Calculated properties

| Compound | Symmetry | System | Method | V/N [Å³ per atom] |
|---|---|---|---|---|
| CaB4O7 | Cmcm | under biaxial strain of +1.2% in the (001) plane | SevenNet-0 (machine-learned potential) | 8.6 |
| MnCo2Ni9 | P4/mmm | - | MEAM (force field) | 11.1 |
| MgSc3Pt2 | P4/mmm | - | optB88-vdW | 19.2 |
| InNi2Al | P4/mmm | - | r2SCAN+rVV10 | 13.3 |
| Sc2ZnSb4 | P-4m2 | +1.6% biaxial strain in the (001) plane | GGA-PBEsol | 23.6 |
| ScCo2C | P6222 | at 7.5 GPa | GGA-PBEsol | 10.8 |
| PbSiAs2 | I-42d | - | r²SCAN | 25.2 |
| ScIn3S6 | R32 | R32 configuration, 38% heteroatomic pairs | r²SCAN | 22.1 |